| compound | space group | system | functional | remark | result |
|---|---|---|---|---|---|
| gaseous MoCp(NO) | - | name: (cyclopentadienyl)(nitrosyl)molybdenum | ωB97M-V//ωB97X-D3(BJ) | a ground state's spin is unsure; spin-contaminated | singlet–triplet electronic energy gap (E$_S$ − E$_T$) 0.12 eV; electronic energy difference E(quintet) − E(triplet) 0.33 eV |
| freestanding rutile-type TiO$_2$ (P42/mnm) nanosheet with (101) faces and a thickness of 3 cation layers | - | adsorbate-free | r2SCAN+rVV10 | not checked against measurements; the k-mesh can miss a band edge | mean electron affinity χ of the two faces, referenced to the bulk conduction band minimum 4.67 eV |
| gas-phase dissociative electron attachment e⁻ + Ru(MeCp)(dmpd) → Ru(MeCp)⁻ + dmpd | - | dmpd: 2,4-dimethylpentadienyl | PBE0-D3(BJ)//ωB97X-D3(BJ) | not checked against measurements; a ground state's spin is unsure | E$_{th}$ (thermochemical, 0 K) 4.58 eV |
| 4L-WS$_2$ with an AbA–BcB–CaC–AbA stacking sequence | - | stacking listed bottom to top, anions in uppercase, symmetric dual-gate doping, electronic temperature 300 K, fixed atomic positions, step = top minus bottom vacuum potential, both extrapolated to the midplane between the outermost atoms | rev-vdW-DF2 with spin-orbit coupling | the same calculation in r2SCAN+rVV10 missed its lab check | out-of-plane potential step at hole sheet concentration p$_s$ = 3×10¹³ cm⁻² -62.7 mV; out-of-plane potential step at hole sheet concentration p$_s$ = 1×10¹³ cm⁻² -127.9 mV; out-of-plane potential step at hole sheet concentration p$_s$ = 0.3×10¹³ cm⁻² -164.1 mV; electrostatic potential jump in the absence of free carriers -182.1 mV; electrostatic potential difference across the stack at an electron concentration of 0.3×10¹³ cm⁻² -153.2 mV; electrostatic potential difference across the stack at an electron concentration of 1×10¹³ cm⁻² -99.3 mV |
| amorphous oxide of Ga and Zn in the atomic ratio 1:2 | - | Zn atom (bonded to 4 O; 3.28 Å from the defect) at interstitial H (charge +1; as a hydroxyl; nearest metals Ga at 2.4 Å, Zn at 2.5 Å, Zn at 2.6 Å, Ga at 2.8 Å and Zn at 3.1 Å) | HSE06 on r2SCAN geometries | such values missed their lab check; a learned potential made the glass | ⁶⁷Zn NQCC (C_Q) 28.9 MHz |
| Mo–NO bond cleavage in adsorbed Mo(NO), giving Mo* + NO*, on Mo(110) | - | - | harmonic transition-state theory on optB88-vdW//rev-vdW-DF2 | the same calculation in rev-vdW-DF2 missed its lab check on barriers | log10 of the backward rate constant in site⁻¹ s⁻¹ at 300 °C and unit coverages 7.7 |
| formation of HfCl$_3$ and CH$_3$Cl from HfCl$_4$ and CH$_3$ via gas-phase abstraction | - | - | transition-state theory with Eckart tunneling on PW6B95-D3(BJ)//ωB97X-D3(BJ) | not checked against measurements; strong spin-orbit coupling is left out | log₁₀ of the rate coefficient in cm³ molecule⁻¹ s⁻¹ at 100 °C in the high-pressure limit -28.7; log₁₀ of the rate coefficient in cm³ molecule⁻¹ s⁻¹ at 200 °C in the high-pressure limit -24.7; log₁₀ of the rate coefficient in cm³ molecule⁻¹ s⁻¹ at 300 °C in the high-pressure limit -22.4; log₁₀ of the rate coefficient in cm³ molecule⁻¹ s⁻¹ at 400 °C in the high-pressure limit -20.8 |
| dissociation of adsorbed CH$_3$CHCHC into CH$_2$CHCHC* and H* on Si-terminated C54 TiSi$_2$(111) | - | - | rev-vdW-DF2 | this method missed its lab check; the surface itself rearranges | intrinsic activation energy of the surface step, from the adsorbed reactant 1.24 eV |
| pristine Si(100) in the p(2×2) asymmetric-dimer structure | - | one impact of a neutral 5 eV F atom, θ = 0° from the surface normal, impact parameter b = 1.79 Å (Si, top layer) and 0.84 Å (Si, depth 1.4 Å), T$_{slab}$ = 0 K, depth = 0 at the topmost host atom, negative above | r2SCAN molecular dynamics | one trajectory, not a mean | projectile depth in the 1.2 fs snapshot -2.81 Å; projectile depth in the 9.1 fs snapshot -2.18 Å; projectile depth in the 16.6 fs snapshot -1.55 Å; projectile depth in the 23.6 fs snapshot -0.92 Å; projectile depth in the 30.6 fs snapshot -0.30 Å; projectile depth in the 32.9 fs snapshot -0.13 Å |
| MeCpH adsorbed on Rh(211) | - | MeCpH: 1-methylcyclopentadiene | optB88-vdW//rev-vdW-DF2 | the same calculation in rev-vdW-DF2 missed its lab check | adsorption energy ΔE$_{ads}$ (exothermic negative) -2.83 eV; formation energy relative to CH$_4$(g) and H$_2$(g) 3.62 eV |
| wurtzite AlN | P63mc | Na on Al's site, charge -2, atom: Al with 4 N at 1.80 to 1.92 Å, 3.1 Å from the defect | PBEsol ΔSCF on r2SCAN geometries | such values missed their lab check, which had only other elements | Al 2p core-level binding energy shift from the defect-free crystal -1.19 eV |
| Sc + Pb system (two neutral atoms in free space) | - | lowest state found, classical two-body scattering using the repulsive portion of V(R), COM collision energy | scalar-relativistic CCSD(T) | not checked against measurements | transport cross-section σ$_{tr}$ at E = 100 eV 5.04 Å²; transport cross-section σ$_{tr}$ at E = 300 eV 3.04 Å²; transport cross-section σ$_{tr}$ at E = 1000 eV 1.63 Å²; transport cross-section σ$_{tr}$ at E = 3000 eV 0.856 Å² |
| substitutional H on an O site in amorphous gallium zinc oxide (Ga/Zn = 5/1) | - | charge state 0, H bonded to Ga (1.57 Å), closest O 2.45 Å away from H | DFT (r2SCAN) | a learned potential made the glass | Bader charge of the hydrogen atom -0.40 e |
| added Ir atom in organosilicate glass (SiCOH), methyl-to-silicon ratio 2:3 | - | in charge state +1, E$_F$ = (E$_{VBM}$ + E$_{CBM}$)/2, averaged over the most favourable site per cell | PBEsol on r2SCAN geometries | not checked against measurements; the glass is a bond-switching model | heat of solution relative to bulk Ir 4.52 eV; solution energy relative to a free iridium atom -3.86 eV |
| H-passivated GaP(001) with a 2×2 reconstruction | - | reaction Al(CH3)3(g) + H* → Al(CH3)2* + CH4(g) (exchange with a surface group; the molecule's C atom bonds to the surface group's H atom, and the rest of the molecule stays on the surface) at a surface P atom, one hydrogen atom per dimer, 1.18 nm² surface cell | ωB97M-V//r2SCAN+rVV10 | not checked against measurements | barrier height referenced to the adsorbed state 1.14 eV; apparent activation energy (TS relative to the separated reactants) 0.08 eV; activation energy of the reverse reaction starting from the adsorbed products 1.19 eV |
| gaseous WEtCl4 | - | name: tetrachloro(ethyl)tungsten | ωB97M-V//ωB97X-D3(BJ) | not checked against measurements | adiabatic EA 3.07 eV |